1. Sc4GaS3 (space group Pm-3m): r²SCAN density ρ 3.87 g/cm³, energy relative to the most stable decomposition products 33 meV per atom, total DOS at the Fermi energy 0.31 per eV per atom